compound, symmetry, functional, calculated E_gap [eV]
C1 O3 Rb2, P21/c, HSE06, 5.29
AcBiO3, P21/c, r2SCAN+rVV10, 2.09
Sc16InGe7Se32, P-43m, HSEsol, 0.00
B1 O7 P1 Zn3, Pna21, DD-r2SCANH with spin-orbit coupling, 6.92
Ca3 Pb2 Pd2, Pbcm, HSE06, 0.00
O12 Sn1 V6, R-3, r²SCAN, 0.00
Ga2 P1 Sb1, P-4m2, HSE06, 0.82
B2 Li2 Se5, C2/c, HSE06, 2.49